According to r²SCAN, Zr5TaSb2 in I4/mcm has an electrons per atom (filled shells, Sb 5p) of 3.7 and a band centre from the Fermi level (filled shells, Sb 5p) of -3.55 eV.
At the r²SCAN level, tetragonal NbTiVZn in P4mm shows an electrons per atom (filled shells, Ti 3d) of 3.0, a band centre from the Fermi level (filled shells, Ti 3d) of -1.31 eV, an electrons per atom (filled shells, Nb 4d) of 4.6, a band centre from the Fermi level (filled shells, Nb 4d) of -1.84 eV, an electrons per atom (filled shells, V 3d) of 4.0 and a band centre from the Fermi level (filled shells, V 3d) of -1.34 eV.
According to r²SCAN, orthorhombic BaCuLaSi3 in Fmmm has an electrons per atom (filled shells, Ba 5p) of 5.9, a band centre from the Fermi level (filled shells, Ba 5p) of -13.40 eV, an electrons per atom (filled shells, La 5d) of 2.2, a band centre from the Fermi level (filled shells, La 5d) of -2.21 eV, an electrons per atom (filled shells, La 4f) of 0.1 and a band centre from the Fermi level (filled shells, La 4f) of -1.83 eV.
At the r²SCAN level, rhombohedral As3CsO12Sn2 in R-3c shows an electrons per atom (filled shells, As 4s) of 0.5, a band centre from the valence band top (filled shells, As 4s) of -8.44 eV, an electrons per atom (filled shells, As 4p) of 1.2, a band centre from the valence band top (filled shells, As 4p) of -4.44 eV, an electrons per atom (filled shells, O 2p) of 5.0 and a band centre from the valence band top (filled shells, O 2p) of -2.01 eV.
At the r²SCAN level, SrSn(AsO4)2 in P-3 shows an electrons per atom (filled shells, Sn 5s) of 0.6, a band centre from the valence band top (filled shells, Sn 5s) of -7.50 eV, an electrons per atom (filled shells, Sn 5p) of 0.9, a band centre from the valence band top (filled shells, Sn 5p) of -5.03 eV, an electrons per atom (filled shells, As 4s) of 0.5 and a band centre from the valence band top (filled shells, As 4s) of -8.44 eV.
At the r²SCAN level, NiPd14Cu in Amm2 shows an electrons per atom (filled shells, Ni 3d) of 8.6, a band centre from the Fermi level (filled shells, Ni 3d) of -2.41 eV, an electrons per atom (filled shells, Pd 4d) of 9.3, a band centre from the Fermi level (filled shells, Pd 4d) of -2.62 eV, an electrons per atom (filled shells, Cu 3d) of 9.8 and a band centre from the Fermi level (filled shells, Cu 3d) of -1.94 eV.
At the r²SCAN+rVV10 level, triclinic C10H10CuN2O6P2 in P-1 shows an electrons per atom (filled shells, N 2p) of 3.6, a band centre from the valence band top (filled shells, N 2p) of -5.14 eV, an electrons per atom (filled shells, H 1s) of 0.6, a band centre from the valence band top (filled shells, H 1s) of -6.43 eV, an electrons per atom (filled shells, Cu 3d) of 9.2 and a band centre from the valence band top (filled shells, Cu 3d) of -1.88 eV.
According to r²SCAN+U+rVV10, triclinic Br8Cu2KPd in P-1 has an electrons per atom (filled shells, Br 4p) of 5.4 and a band centre from the Fermi level (filled shells, Br 4p) of -2.43 eV.
At the r²SCAN level, orthorhombic NdPd2Si in Pnma shows an electrons per atom (filled shells, Nd 5d) of 2.1, a band centre from the Fermi level (filled shells, Nd 5d) of -2.86 eV, an electrons per atom (filled shells, Pd 4d) of 9.3, a band centre from the Fermi level (filled shells, Pd 4d) of -3.62 eV, an electrons per atom (filled shells, Si 3p) of 2.9 and a band centre from the Fermi level (filled shells, Si 3p) of -3.38 eV.
At the r²SCAN level, Ag4TeF10 in I4/m shows an electrons per atom (filled shells, Ag 4d) of 9.6, a band centre from the Fermi level (filled shells, Ag 4d) of -1.75 eV, an electrons per atom (filled shells, Te 5s) of 1.8, a band centre from the Fermi level (filled shells, Te 5s) of -8.88 eV, an electrons per atom (filled shells, Te 5p) of 1.4 and a band centre from the Fermi level (filled shells, Te 5p) of -6.24 eV.
According to r²SCAN, monoclinic C3Mo2ScTi in Cm has an electrons per atom (filled shells, Sc 3d) of 1.9, a band centre from the Fermi level (filled shells, Sc 3d) of -2.98 eV, an electrons per atom (filled shells, Ti 3d) of 2.8, a band centre from the Fermi level (filled shells, Ti 3d) of -2.72 eV, an electrons per atom (filled shells, Mo 4d) of 5.0 and a band centre from the Fermi level (filled shells, Mo 4d) of -3.51 eV.
At the r²SCAN level, monoclinic NaO3TiTl in C2/c shows an electrons per atom (filled shells, O 2p) of 4.9 and a band centre from the valence band top (filled shells, O 2p) of -2.04 eV.